First-principles data

TiMo₂CrC₄ (Pmm2)
functional: MACE-MPA-0 (machine-learned potential)
V/N: 10 Å^3/atom

Cs₈SeCl₅Br₂ (Imma), pair arrangement: intermediate
functional: r2SCAN+D3(BJ)-ATM
computed largest energy gap near the Fermi level: 2.961 eV
computed highest occupied to lowest unoccupied eigenvalue gap: 0.573 eV